Computed values

With r²SCAN, we obtain for the Lu-Mn-Sn compound LuMnSn2 [Pbam] a calculated density of 8.81 g/cc, a signed distance to the hull of all other phases (positive above) of -21 meV atom⁻¹, an energy of cohesion of 3.93 eV per atom and a N(E_F) of 0.46 per eV per atom. With PBEsol+DMFT at 600 K with a fixed double counting, paramagnetic, we obtain for Co5B16 [Pmma] a DMFT gap in the paramagnetic phase of 0.0 eV, a DFT+DMFT mass enhancement factor of 1.18, a DMFT-calculated electronic heat capacity coefficient per f.u. of 11.9 mJ/(mol K²), a largest DMFT instantaneous local moment m_inst along the spin quantisation axis of 1.42 μB and a maximum persistent local magnetic moment along one axis in the paramagnetic state (DMFT) of 0.09 μB.